Relaxed structures from a DFT study of these cases:
- dicarbonyl(cyclopentadienyl)cobalt adsorbed on a full inhibitor layer of acetic acid (bound by AcOH → C2H3O2* + ½ H2; 6.7 per nm²) on bare Cu(111)
- the reaction [C2H3O2]* + CoCp(CO)2 → [C2H3O2]Co(C5H5)(CO)* + CO (CoCp(CO)2 = dicarbonyl(cyclopentadienyl)cobalt) at a full inhibitor layer of acetic acid (bound by AcOH → C2H3O2* + ½ H2; 6.7 per nm²) on bare Cu(111)
- dicarbonyl(cyclopentadienyl)cobalt adsorbed on a full inhibitor layer of acetic acid (bound by AcOH → C2H3O2* + ½ H2; 6.7 per nm²), less one molecule per cell, on bare Cu(111)
- the reaction CoCp(CO)2 → Co(C5H5)(CO)* + CO* (CoCp(CO)2 = dicarbonyl(cyclopentadienyl)cobalt) at a full inhibitor layer of acetic acid (bound by AcOH → C2H3O2* + ½ H2; 6.7 per nm²), less one molecule per cell, on bare Cu(111)
- the reaction [C2H3O2]* + CoCp(CO)2 → [C2H3O2]Co(C5H5)(CO)* + CO (CoCp(CO)2 = dicarbonyl(cyclopentadienyl)cobalt) at a full inhibitor layer of acetic acid (bound by AcOH → C2H3O2* + ½ H2; 6.7 per nm²), less one molecule per cell, on bare Cu(111)

They can include metastable forms and reference structures, such as a clean host or a free molecule. Learned potentials proposed many of the starting structures, and made any amorphous part.

A slab (C24CoCu108H32O19, net moment 0.5 μB), relaxed in r2SCAN+rVV10 with the first 54 atoms held:
184
Lattice="13.0813 0 0 -6.5407 11.3288 0 0 0 30" pbc="T T F"
Cu 2.907 0 6
Cu 7.267 0 6
Cu 11.628 0 6
Cu 0.727 1.259 6
Cu 5.087 1.259 6
Cu 9.448 1.259 6
Cu -1.454 2.518 6
Cu 2.907 2.518 6
Cu 7.267 2.518 6
Cu 0.727 3.776 6
Cu 5.087 3.776 6
Cu 9.448 3.776 6
Cu -1.454 5.035 6
Cu 2.907 5.035 6
Cu 7.267 5.035 6
Cu -3.634 6.294 6
Cu 0.727 6.294 6
Cu 5.087 6.294 6
Cu -1.454 7.553 6
Cu 2.907 7.553 6
Cu 7.267 7.553 6
Cu -3.634 8.811 6
Cu 0.727 8.811 6
Cu 5.087 8.811 6
Cu -5.814 10.07 6
Cu -1.453 10.07 6
Cu 2.907 10.07 6
Cu 1.454 0 8.056
Cu 5.814 0 8.056
Cu 10.174 0 8.056
Cu -0.727 1.259 8.056
Cu 3.634 1.259 8.056
Cu 7.994 1.259 8.056
Cu 1.454 2.518 8.056
Cu 5.814 2.518 8.056
Cu 10.174 2.518 8.056
Cu -0.727 3.776 8.056
Cu 3.634 3.776 8.056
Cu 7.994 3.776 8.056
Cu -2.907 5.035 8.056
Cu 1.454 5.035 8.056
Cu 5.814 5.035 8.056
Cu -0.727 6.294 8.056
Cu 3.634 6.294 8.056
Cu 7.994 6.294 8.056
Cu -2.907 7.553 8.056
Cu 1.454 7.553 8.056
Cu 5.814 7.553 8.056
Cu -5.087 8.811 8.056
Cu -0.727 8.811 8.056
Cu 3.634 8.811 8.056
Cu -2.907 10.07 8.056
Cu 1.454 10.07 8.056
Cu 5.814 10.07 8.056
Cu 6.505 1.246 10.082
Cu 10.916 1.223 10.102
Cu 0.025 2.504 10.131
Cu 8.721 2.498 10.062
Cu 2.163 3.747 10.098
Cu 6.534 3.742 10.073
Cu 10.894 3.775 10.103
Cu -0.015 5.012 10.133
Cu 4.368 5.014 10.092
Cu 8.701 5.015 10.101
Cu -2.199 6.278 10.111
Cu 2.153 6.296 10.111
Cu 6.524 6.279 10.108
Cu -0.01 7.535 10.063
Cu 4.343 7.51 10.117
Cu -4.363 7.557 10.094
Cu -2.199 8.808 10.129
Cu 2.196 8.79 10.087
Cu 6.552 8.796 10.099
Cu -0.031 10.052 10.059
Cu 4.348 10.064 10.111
Cu -2.213 11.318 10.148
Cu 2.179 11.303 10.08
Cu 2.172 1.251 10.164
Cu 4.34 2.492 10.156
Cu -4.377 10.061 10.171
Cu 6.541 11.315 10.163
Cu 2.91 5.052 12.025
Cu 0.731 8.822 12.02
Cu 5.07 8.775 12.038
Cu 0.729 11.308 12.029
Cu 9.459 1.219 12.07
Cu 7.276 2.431 12.07
Cu 11.621 2.495 12.066
Cu 5.104 3.761 12.119
Cu 9.457 3.754 12.113
Cu 7.243 4.961 12.086
Cu 0.722 6.308 12.134
Cu 9.411 6.258 12.102
Cu -1.435 7.537 12.081
Cu 7.253 7.509 12.116
Cu -1.415 10.052 12.148
Cu 2.875 0 12.196
Cu 5.112 1.241 12.2
Cu 0.688 1.269 12.216
Cu 2.919 2.558 12.207
Cu 0.707 3.793 12.194
Cu -1.512 4.992 12.182
Cu 5.057 6.3 12.206
Cu 2.901 7.541 12.205
Cu -3.592 8.788 12.191
Cu 7.228 10.008 12.199
Cu 2.877 10.053 12.158
Cu 5.045 11.311 12.222
O 8.732 2.687 13.687
O 6.27 4.205 13.817
O 8.235 6.695 13.832
O -0.264 7.098 13.825
O 2.126 9.872 14.023
O 2.699 0.06 14.143
O 3.089 3.233 14.108
O 1.095 4.267 14.108
O 6.76 9.55 14.102
O -1.121 10.125 14.083
O 5.351 1.042 14.157
O 0.79 1.236 14.188
O -1.633 5.359 14.154
O 5.194 6.12 14.233
O 2.734 7.72 14.198
O -3.522 8.463 14.182
O 4.926 10.842 14.174
C 2.197 3.952 14.645
C 5.797 5.095 14.614
C -0.968 6.33 14.576
C -4.241 7.534 14.6
C 1.751 0.632 14.742
C 2.306 8.799 14.679
C 5.742 10.029 14.686
C -1.204 11.226 14.694
C 8.799 2.688 14.965
H 8.429 0.608 15.233
H 7.054 1.675 15.464
O 9.388 3.619 15.567
H 11.303 1.234 15.741
C 8.122 1.564 15.67
H -0.426 3.521 15.706
H 2.899 5.542 15.815
C 2.49 4.542 15.997
C -0.989 6.671 16.034
H 5.099 8.508 15.992
C 6.021 4.831 16.072
C 8.657 7.324 16.071
H -1.299 7.713 16.136
C 1.934 8.843 16.136
C 5.475 9.532 16.082
C 1.784 0.603 16.247
H 0.844 8.831 16.19
C -1.289 11.148 16.195
H 5.624 3.843 16.312
H 7.097 4.798 16.254
H 9.038 6.334 16.333
H 7.59 7.334 16.296
H 0.026 6.586 16.428
H 3.227 3.95 16.535
H -2.009 10.376 16.464
H 4.963 0.776 16.624
H 2.473 1.382 16.586
C 11.495 1.845 16.615
C -0.845 3.072 16.596
H 1.577 4.64 16.581
H -1.66 6.01 16.58
H -3.909 8.09 16.646
H 2.28 9.774 16.585
H 4.733 10.147 16.585
H -0.315 10.856 16.593
H -4.371 10.973 16.591
H 0.802 0.804 16.668
H 8.313 1.594 16.741
H 5.557 5.59 16.698
H 2.332 7.985 16.675
H 6.399 9.501 16.659
Co 10.253 3.414 17.249
C 11.049 1.594 17.932
C -0.861 3.605 17.897
H -0.416 4.533 18.225
H 10.471 0.748 18.272
C 9.172 4.298 18.251
C 11.45 2.713 18.724
O 8.477 4.871 18.973
H 11.241 2.853 19.773
